Formula	System	Method	Remark	¹⁷O quadrupole coupling constant (C_Q) [MHz]
amorphous InGaZnO4 of low density (5.53 g/cm³)	O atom (bonded to 2 In and 2 Zn; 3.62 Å from the defect) at an O vacancy holding one H (charge -1; as H on metal; the missing O was bonded to 1 Ga and 2 Zn; nearest metals Ga at 1.6 Å, Zn at 2.4 Å, Zn at 2.8 Å, Zn at 3.3 Å and Ga at 3.3 Å)	HSE06 on r2SCAN geometries	such values missed their lab check; a learned potential made the glass; metals trap two of the electrons, and in HSE06 such forms are almost never as stable as charge +1	1.42